Calculated properties

| compound | space group | theory | calculated direct gap Eg,dir [eV] |
|---|---|---|---|
| BaCa4Te5 | C2/m | HSE06 | 2.845 |